Computed values

Crystal & Case & Method & Zero-point correction to the activation barrier (from the adsorbed state) [eV] & Zero-point correction to the transition-state energy (relative to the separated reactants) [eV] & Zero-point correction to the adsorption energy before reaction [eV] & Zero-point correction to the reaction energy (from the separated reactants to the product) [eV] \\
\hline
Si(111), with one Cl on each top Si atom & etch step Cl2(g) → Cl (held as an anion, near the surface but with no covalent bond to it) + Cl (on its neighbour Si and a further Si), with the surface's Si-Si parted (the first reaction of Cl2 near the Si-Si back bond of (*Si)3SiCl), 1.15 nm² cell & r2SCAN+rVV10 & -0.01 & 0.00 & 0.01 & 0.02 \\
α-cristobalite SiO₂(101) at a single-silanol coverage of 4.9 groups/nm² & etch step (*NH)2(*O)SiF + HF(g) → (*NH)2SiF2 + *OH (HF breaking the Si-O back bond; NH in place of two of the site's O neighbours), computational cell spanning 1.63 nm² in the surface plane & r2SCAN+rVV10 & -0.05 & 0.03 & 0.08 & 0.08 \\